Simulation summary

r2SCAN run on Mg3Ga [Pm-3m, #221] finished: magnetization M = 0.00 μB/atom
r2SCAN run on Sn2Sb12P7 [P-3, #147] finished: mean atomic volume = 29.8 A^3/atom
r2SCAN+rVV10 run on Sr2OI2 [Ibam] finished: DOS effective mass of electrons mde = 0.52 m₀, electron effective mass in the lightest direction = 0.41 m₀, electron effective mass in the heaviest direction = 0.84 m₀, energy of the next band above the CBM at the same k-point, relative to the CBM = 1.42 eV, density of states effective mass of holes mdh = 3.16 m₀, hole effective mass in the lightest direction = 0.84 m₀
r2SCAN run on LiCaAlN2 [P3m1, #156] finished: magnetization M = 0.00 μB/atom
r2SCAN run on RhPb4 [I422] finished: enthalpy of formation = -0.01 eV per atom
r2SCAN+rVV10 run on TlSnBr2F [Imm2] finished: mean atomic volume = 27.4 A^3/atom
r2SCAN run on K2Pb2Si2O7 [P-3m1, #164] finished: mean atomic volume = 16.3 A^3/atom
r2SCAN run on sodalite-type Ca4Al6O13 finished: magnetization M = 0.00 μB/atom
r2SCAN+rVV10 run on LiScS2 [P-3m1, #164] finished: mean atomic volume = 17.8 A^3/atom
r2SCAN run on NiAlSi [F-43m, #216] finished: ρ(300 K) = 6.7 μΩ-cm
r2SCAN+rVV10 run on CdSbS2Br [C2/m] finished: magnetization M = 0.00 μB/atom
r2SCAN+rVV10 run on SnGeS3 [Ima2, #46] finished: density ρ = 4.02 g/cm³, cohesive energy Ec = 3.71 eV per atom [experimental value: SnGeS3 (monoclinic, P21/c): density 3.879 g/cm³ (calculated from X-ray cell)]